Calculated properties

Q: What does vdW-DF-C09 give for Sr2HfPbO6 (P4/mmm, tetragonal)?
A: The formation energy is -2.82 eV/atom.

Q: What does r²SCAN give for HfWO4 (Pc) (remark: doubtful: it includes the strain energy of another functional's geometry)?
A: The formation energy is -2.78 eV/atom.

When CaSi2 (R-3m) is measured, the formation enthalpy is -0.52181 eV/atom.
Task: estimate the PET-MAD-S 1.6 (machine-learned potential) result for hR6-CaSi2 (initial space group R-3m, form 2).
Answer: formation energy -0.42 eV/atom

Task: estimate the PBE result for Ti5NiAs2 (I4/mcm).
Answer: formation energy -0.70 eV/atom

Q: What does MACE-MPA-0 (machine-learned potential) give for Zn4SiS6 (Cc, monoclinic)?
A: The formation energy is -0.71 eV/atom.

Task: estimate the PET-OMat-S (machine-learned potential) result for Ga2S2Te (I41md).
Answer: formation energy -0.57 eV/atom

Task: estimate the PBEsol result for PbZnSSe (Pmm2, orthorhombic).
Answer: formation energy -0.41 eV/atom

Q: What does AM05 give for NiFeSb (F-43m, cubic) (remark: not the ground state)?
A: The formation energy is 0.04 eV/atom.

Task: estimate the PET-OMat-S (machine-learned potential) result for ScB2N3 (P63/mmc, hexagonal) (remark: doubtful: it includes the strain energy of another functional's geometry).
Answer: formation energy 0.31 eV/atom

Q: What does WC give for GaInN2 (P4/nmm) (remark: doubtful: it includes the strain energy of another functional's geometry)?
A: The formation energy is 0.07 eV/atom.

Task: estimate the LAK result for Zr3CN2 (Immm, orthorhombic) (remark: doubtful: it includes the strain energy of another functional's geometry).
Answer: formation energy -1.60 eV/atom

As measured, Ag2S (α) has a formation enthalpy of -32.6 kJ/mol (298.15 K).
Q: What does r²SCAN give for Ag2S (P212121, orthorhombic)?
A: The formation energy is -0.11 eV/atom.

Task: estimate the PET-OMat-S (machine-learned potential) result for WMo3N4 (P-3m1).
Answer: formation energy -0.46 eV/atom

Task: estimate the MACE-MPA-0 (machine-learned potential) result for 2H delafossite CuGaO2 (remark: doubtful: it includes the strain energy of another functional's geometry).
Answer: formation energy -1.46 eV/atom

Q: What does vdW-DF-C09 give for BaPd2P2 (P4/mmm, tetragonal)?
A: The formation energy is -0.87 eV/atom.

Task: estimate the PBE+U result for NaCaVO4 (Cmcm, orthorhombic).
Answer: formation energy -2.78 eV/atom